At the r²SCAN+rVV10 on rev-vdW-DF2 geometries level, an ordered monolayer of the aminosilane C16H37NSi (O-H* + R-SiMe2(NMe2) → O-SiMe2R* + HNMe2, R = dodecyl) on hydroxylated rutile SnO2(110), with 4.7 terminal OH and 4.7 bridging OH per nm² (remark: this kind of calculation missed its lab check; sensitive to the slab's thickness) shows a packing density with the lower energy per molecule (2.33 vs. 3.11) of 2.33 molecules/nm². According to r²SCAN, hydrogen migration along a Σ5 [001](210) symmetric tilt grain boundary of bcc-Mo (remark: this method missed its lab check) has an energy barrier for interstitial hydrogen migration parallel to [001] of 0.29 eV and an energy barrier for interstitial hydrogen migration parallel to [1-20] of 0.78 eV. According to HISS, Rh on In's site in bixbyite In2O3 in Ia-3 (on the In site with 6 O neighbours at a mean 2.18 Å, net spin 1 μB at charge +1 and 0 μB at charge 0) (remark: the host also self-traps holes; such values missed their lab check) has a PL FWHM (0 K, hole capture, initial charge 0) of 0.46 eV. According to GGA-PBEsol, C diffusion along the coherent interface of Rh(111) with Ru(0001) (coincidence lattice with 1:1 surface cells, θ = 0°, ε(Ru) = -0.6%, -0.6%) (remark: the same calculation in r2SCAN missed its lab check; an idealized interface) has a ΔE_seg (reference: most stable solute site in bulk Rh, negative = segregation favored) of -0.05 eV. At the GGA-PBEsol level, a single Ta atom adsorbed on clean MgO(100) (remark: the same calculation in r2SCAN+rVV10 missed its lab check on metal adatoms; functionals disagree on its spin) shows an adsorption energy referenced to the isolated gas-phase atom (negative if bound) of -2.206 eV. At the r²SCAN+rVV10 on rev-vdW-DF2 geometries level, an ordered monolayer of the phosphonic acid C8H19O3P (R-PO(OH)2 → RPO3H* + ½ H2, R = octyl) on (110) face of bare niobium (areal density 4.34 nm⁻², 1-molecule supercell) (remark: not checked against measurements) shows a monolayer formation energy per molecule from the uncoated substrate and the vapor (negative values favorable) of -3.93 eV and a bare-surface work function Φ0 of 4.67 eV. At the LAK with a full core hole on r²SCAN geometries level, an O atom (of a hydroxyl; neighbours Ga at 1.89 Å (which has 4 O), Ga at 1.92 Å (4 O); H at 0.982 Å; 0.98 Å from the defect) at interstitial H (charge +1; as a hydroxyl; nearest metals Ga at 2.4 Å, Ga at 2.5 Å, Ga at 2.6 Å, Zn at 2.9 Å and Zn at 3.1 Å) in amorphous Ga-Zn oxide (Ga:Zn = 1:1) (1 eV broadening, energy scale calibrated to ZnO's measured peak) (remark: such values missed their lab check; a learned potential made the glass; includes a lasting rearrangement of the glass) shows an E_onset (O K-edge, σ = 0.25 Mb) of 534.49 eV, a normalized first moment of the O K-edge XAS spectrum over 528–548 eV of 539.74 eV, an energy position of peak 1 of 2 in the O K-edge X-ray absorption near-edge structure of 537.1 eV and a hν at the 2nd of 2 O K-edge absorption maxima of 538.7 eV. According to PBEsol ΔSCF on r²SCAN+rVV10 geometries, an N atom (bonded to 2 C and Si) of intact adsorbed SiMe2(NMe2)2 on (101) face of alpha-cristobalite (SiO2) bearing 4.9 fluorine atoms per square nanometer (adsorbed at a surface density of 0.61 × 10¹⁴ per cm²) (remark: not checked against measurements) has a N 1s photoemission peak shift on the binding-energy scale, taking N coordinated to 2 C and one Si in vapor-phase SiMe2(NMe2)2 as zero of 1.17 eV. According to DD-PBE0, one added water molecule (whole or as two hydroxyls) in amorphous In-Ga-Zn oxide (In:Ga:Zn = 1:1:2) (at a site beside a void where it rests at charge 0 as two hydroxyls, with O bonded to Zn at 2.06 Å, Zn at 2.08 Å, In at 2.18 Å, and O bonded to Ga at 1.90 Å, Zn at 2.07 Å) (remark: a learned potential made the glass; not checked against measurements, and a related check on crystals missed; one site in one model; includes a lasting rearrangement of the glass) has a reaction energy for dissociation of the molecule into two hydroxyls of -0.62 eV. According to LAK on r²SCAN geometries, a Zn atom (bonded to 4 O; 3.26 Å from the defect) at interstitial H (charge +1; as a hydroxyl; nearest metals Ga at 2.6 Å, In at 2.7 Å, In at 2.8 Å, In at 2.9 Å and Zn at 3.3 Å) in In-Ga-Zn oxide (amorphous, 5:1:6 metal atomic ratio) (remark: such values missed their lab check; a learned potential made the glass; the sign means little, as η is near 1) has a ⁶⁷Zn quadrupole coupling C_Q (eQV_zz/h) of 17.3 MHz. According to ωB97M-V/SMD//B3LYP-D4, the reaction of the F⁻ anion with GeH2(SiH3)–SiH3 (model compound for SiGe) that cleaves the Ge–Si linkage in water (microsolvated with 1 extra H2O, 1 mol·L⁻¹ etchant, adduct-free direct route) (remark: this method missed its lab check; with so few waters the barrier may be far off; ωB97M-V's barriers for Ge and SiGe are far above those from measured etch rates) has a gas-phase electronic component of the free-energy barrier at 25 °C of -19.3 kJ mol⁻¹, an implicit solvation term in ΔG‡ (25 °C) of 123.3 kJ mol⁻¹, a contribution of the zero-point energy change to the free energy of activation at 25 °C of -9.3 kJ mol⁻¹, a thermal enthalpy term in the activation free energy at 25 °C of 1.6 kJ mol⁻¹ and a contribution of the entropy of activation to ΔG‡ at 25 °C (−TΔS‡) of 37.8 kJ mol⁻¹. At the ωB97M-V/C-PCM//B3LYP-D4 level, the formation of SiHF3 and SiF(OH)3 from HF and Si(OH)3(SiF3) in aqueous solution (undissociated species, c = 1 mol/L, pure H2O as implicit solvent only) (remark: checked against only a few measurements) shows a Gibbs free energy of reaction at 25 °C of -173.6 kJ mol⁻¹.